the product complex of the gas-phase ligand exchange W(CH3)Cl4 + Al(CH3)3 → W(CH3)2Cl3 + Al(CH3)2Cl, doublet | PBE0-D3(BJ)//ωB97X-D3(BJ) (remark: not checked against measurements; strong spin-orbit coupling is left out) | H_rel (298 K, separated reactants as zero): -129.5 kJ mol⁻¹
reactant complex (RC) of MoO2I2 + (CH3)2NNH2 → MoO2(CH3N(CH3)NH)I + HI, a gas-phase protolysis, multiplicity: singlet | r²SCAN-D4//ωB97X-D3(BJ) (remark: not checked against measurements) | H_rel (298 K, separated reactants as zero): -71.7 kJ mol⁻¹
pre-reaction complex of the gas-phase ligand exchange GaF3 + SiCl4 → GaClF2 + SiCl3F, multiplicity: singlet | r²SCAN-D4//ωB97X-D3(BJ) (remark: not checked against measurements) | H_rel (298 K, separated reactants as zero): -42.2 kJ mol⁻¹
entrance-channel complex of the gas-phase NiCl2 + SiH2Cl2 → Ni(SiH2Cl)Cl3 oxidative addition, S = 1 | PBE0-D3(BJ)//ωB97X-D3(BJ) (remark: not checked against measurements) | H_rel (298 K, separated reactants as zero): -42.0 kJ mol⁻¹